## orthorhombic Ga4N2AsSb (Pmm2, No. 25)
LDA results
average DOS within approximately ±0.2 eV of the Fermi level: 0.198 states/eV per atom

## tetragonal TaW5Mo4 (P4/mmm, No. 123), +3% biaxial strain in (001), no Poisson relaxation
r2SCAN results
remark: doubtful
average DOS within approximately ±0.2 eV of the Fermi level: 0.501 states/eV per atom

## WRuCu (I4mm), +2% biaxial strain in the (110) plane, other dimensions held
vdW-DF-C09 results
average DOS within approximately ±0.2 eV of the Fermi level: 0.997 states/eV per atom
average electron speed at the Fermi level: 2.037 10⁵ m/s

## rhombohedral PSe2 (R-3m, No. 166)
r2SCAN results
average DOS within approximately ±0.2 eV of the Fermi level: 0.437 states/eV per atom

## monoclinic HfPdNi2Si4 (Pm, No. 6), uniaxially strained by -2.4% along [001]
PBEsol results
average DOS within approximately ±0.2 eV of the Fermi level: 0.400 states/eV per atom
ΔE vs. the undeformed cell: 1.623 meV/atom
uniaxial stress (tension positive): -1.837 GPa

## trigonal Mo3Co4Sn2 (P-3m1, No. 164), +2.25% [1-100]/[0001] shear strain
WC results
average DOS within approximately ±0.2 eV of the Fermi level: 1.147 states/eV per atom
spin polarization near the Fermi level: -30.07 %
maximum atom-resolved spin moment: 1.343 μB

## orthorhombic Y5As4Te (Immm, No. 71), using the Sc5As4Te cell parameters
PBEsol results
average DOS within approximately ±0.2 eV of the Fermi level: 0.162 states/eV per atom

## Nb4PbC2 (R-3m)
r2SCAN results
average DOS within approximately ±0.2 eV of the Fermi level: 0.640 states/eV per atom

## rhombohedral Pd2Se3 (R-3m, No. 166), at 1 GPa
optB88-vdW results
average DOS within approximately ±0.2 eV of the Fermi level: 0.538 states/eV per atom

## orthorhombic Co4PtFe (Pmm2, No. 25)
optB88-vdW results
average DOS within approximately ±0.2 eV of the Fermi level: 1.015 states/eV per atom
spin polarization near the Fermi level: -62.46 %
maximum atom-resolved spin moment: 2.600 μB

## Rh4Ir2In2BC (I4/mmm)
PBEsol results
average DOS within approximately ±0.2 eV of the Fermi level: 0.508 states/eV per atom
polycrystalline shear modulus in the Voigt-Reuss-Hill approximation: 92.43 GPa
polycrystalline Young's modulus (Hill): 246.0 GPa
C11: 334.4 GPa
C12: 217.7 GPa
C13: 153.8 GPa

## tetragonal Sc2TiNbGe2 (P-4m2, No. 115), +3% biaxial strain in (001), no Poisson relaxation
PBEsol results
average DOS within approximately ±0.2 eV of the Fermi level: 0.803 states/eV per atom
ΔE vs. the undeformed cell: 23.17 meV/atom
mean in-plane stress σ∥ (positive = tensile): 6.778 GPa